| Formula | Symmetry | System | Method | Remark | Result |
|---|---|---|---|---|---|
| wurtzite GaN | P63mc | Mg on Ga's site next to Mn on Ga's site, charge -1, Cs symmetry, local vibrational mode: the 2nd highest of 4, in a phonon gap | HSE06 at r2SCAN's lattice | its lab check passed, but had no case like this | wave number within the harmonic approximation 372 1/cm |
| uncovered (111) face of iridium | - | C atom (bonded to 2 H and 2 C; one of 5 alike) of intact adsorbed (1,5-cyclooctadiene)(ethylcyclopentadienyl)iridium, adsorption density 0.63 nm⁻² | r2SCAN ΔSCF on r2SCAN+rVV10 geometries | not checked against measurements; partly dissociated, with a bond stretched by over 18% | core-level C 1s binding-energy shift (relative to C bonded to 2 H and 2 C in gaseous Ir(EtCp)(cod), a mean over 5 such atoms, after adding the adsorbate-free surface's work function) -0.35 eV; initial-state part of the C 1s shift (relative to C bonded to 2 H and 2 C in gaseous Ir(EtCp)(cod), a mean over 5 such atoms, after adding the adsorbate-free surface's work function) 1.79 eV; final-state (screening) part of the C 1s shift (relative to C bonded to 2 H and 2 C in gaseous Ir(EtCp)(cod), a mean over 5 such atoms, after adding the adsorbate-free surface's work function) -2.14 eV |
| amorphous ternary oxide containing gallium and zinc in a mole ratio of 1 to 1 | - | Ga atom (neighbours O at 1.84, 1.84, 1.85 and 1.95 Å; H at 1.96 Å; nearest metal Zn at 2.84 Å; 1.96 Å from the defect) at an O vacancy with one H 2.5 Å away (charge 0; as H on metal; the missing O was bonded to 1 Ga and 2 Zn; the metals nearest to the vacant site are Ga at 1.6 Å, Zn at 1.7 Å, Zn at 2.3 Å, Ga at 3.2 Å and Ga at 3.4 Å) | HSE06 on r2SCAN geometries | a learned potential made the glass; this form is never the stable one in HSE06 | atomic s spin population ρ$_s$ in the PAW sphere -0.001 electrons; p-orbital spin population in the atom's PAW sphere 0.001 electrons; on-site d spin population (PAW sphere) 0.003 electrons |
| second transition state in the aqueous oxidation of the Si-H bond of Si(OSiH3)(SiH3)2-H (a cluster model of silicon's native oxide) by H2O2 with HCl | - | 3 further explicit waters, etchant at 1 mol/L, its parts already together, multistep oxidation; at this point: H-O forms, Si-H breaks, O-O breaks and H transfer | B3LYP-D4/C-PCM | - | r(Si–H_leaving) 1.579 Å; abs(ν$_{imag}$) 523 1/cm |